r2SCAN+rVV10 predicts that non-crystalline silicon calcium aluminum oxide (Ca/(Si+Ca+Al) = 0.16, Al/(Si+Ca+Al) = 0.11) (remark: a learned potential made the glass) has a Cahill-Pohl minimum thermal conductivity at room temperature of 1.0 W m⁻¹ K⁻¹, a Cahill–Pohl κ$_{min}$ in the high-temperature limit of 1.2 W m⁻¹ K⁻¹, a compressional wave velocity of 5.82 km/s and a shear wave speed of 3.36 km/s.

r2SCAN+rVV10 predicts that a-La$_{0.61}$Si$_{0.39}$O$_{1.7}$ (remark: a learned potential made the glass; this method failed its lab check; its conductivities tend to be low) has an Allen-Feldman thermal conductivity at 600 K of 0.723 W m⁻¹ K⁻¹.

DFT-HSE06 gives amorphous Si43La37Ta20 oxynitride with 39% N (remark: a learned potential made the glass) a theoretical band gap including tail states of 3.866 eV.

r2SCAN+rVV10 gives amorphous Al55B45 oxide (remark: a learned potential made the glass) a harmonic vibrational heat capacity per unit mass at 100 K of 0.259 kJ/(kg K), a harmonic vibrational heat capacity per unit mass at 150 K of 0.431 kJ/(kg K), a harmonic vibrational heat capacity per unit mass at 200 K of 0.585 kJ/(kg K), a harmonic vibrational heat capacity per unit mass at 250 K of 0.716 kJ/(kg K), a harmonic vibrational heat capacity per unit mass at room temperature of 0.825 kJ/(kg K) and a harmonic vibrational heat capacity per unit mass at 400 K of 0.989 kJ/(kg K).

r2SCAN with HSE06's shift gives amorphous germanium-tellurium (30 at.% Ge and 70 at.% Te) (remark: a learned potential made the glass) a refractive index n at λ = 1550 nm of 4.434.

r2SCAN+rVV10 gives a-Ti$_{0.63}$Al$_{0.2}$La$_{0.17}$O$_{1.81}$ (remark: a learned potential made the glass) a density ρ of 4.36 g/cm^3.

r2SCAN+rVV10 gives amorphous Ge21Sb10Se60Te9 (remark: a learned potential made the glass) a density ρ of 4.57 g/cm^3.

r2SCAN+rVV10 gives amorphous aluminum calcium silicon oxynitride (Al$_{0.66}$Ca$_{0.2}$Si$_{0.14}$O$_{1.125}$N$_{0.23}$) (remark: a learned potential made the glass; this method failed its lab check; its conductivities tend to be low) a k$_{AF}$ (T = 300 K) of 1.17 W m⁻¹ K⁻¹ and a thermal diffusivity a (T = 300 K) of 0.519 mm²/s.

DFT-HSE06 gives interstitial copper ($\mathrm{Cu_{i}}$) in amorphous silicon-oxygen (33.3 at.% Si and 66.7 at.% O) (remark: this method missed its lab check; a learned potential made the glass; HSE06 spreads holes too much in silica; often inside a band) a SD of vertical charge transition level from E$_{VBM}$ across defect sites (q: +1 → +2) of 0.08 eV.

r2SCAN+rVV10 gives amorphous Hf67Zr25Al8 oxide (remark: a learned potential made the glass) a density ρ of 8.15 g/cm^3.

DFT-HSE06 predicts that amorphous Si40Al30Sc17La13 oxide (remark: a learned potential made the glass) has a theoretical band gap including tail states of 5.767 eV.

r2SCAN+rVV10 predicts that a-SiH (atomic ratio Si:H = 68:32, density 1.885 g/cm³) (remark: a learned potential made the glass; the alloy has partly unmixed) has a harmonic vibrational heat capacity per unit mass at 100 K of 0.328 kJ/(kg K), a harmonic vibrational heat capacity per unit mass at 150 K of 0.509 kJ/(kg K), a harmonic vibrational heat capacity per unit mass at 200 K of 0.658 kJ/(kg K), a harmonic vibrational heat capacity per unit mass at 250 K of 0.771 kJ/(kg K), a harmonic vibrational heat capacity per unit mass at room temperature of 0.855 kJ/(kg K) and a harmonic vibrational heat capacity per unit mass at 400 K of 0.963 kJ/(kg K).

DFT-HSE06 gives a vacancy on the oxygen site ($\mathrm{V_{O}}$) in amorphous tellurium-oxygen (33.3 at.% Te and 66.7 at.% O) (mean over sites) (remark: this method missed its lab check; a learned potential made the glass; only 2 of 6 sites gave a value) a +2 → +1 charge transition level above the valence band top, atoms fixed in the relaxed structure of charge state +2 of 3.73 eV and a vertical charge transition level below the CBM, charge +2 to +1 of 0.16 eV.

DFT-r2SCAN predicts that a-Al$_{0.44}$Si$_{0.32}$Sc$_{0.24}$O$_{1.66}$ (remark: a learned potential made the glass) has an energy of formation per atom of -3.174 eV/atom.

DFT-r2SCAN predicts that amorphous Mo59Nb25Ti16 (remark: a learned potential made the glass; some cells are partly ordered; this method failed its lab check) has a combined electronic and vibrational thermal conductivity at 600 K of 14.2 W m⁻¹ K⁻¹.

DFT-r2SCAN predicts that nickel-tantalum amorphous alloy (50 at.% Ni and 50 at.% Ta) (remark: a learned potential made the glass; some cells are partly ordered) has a resistivity ρ at room temperature (Kubo-Greenwood) of 161 uOhm cm.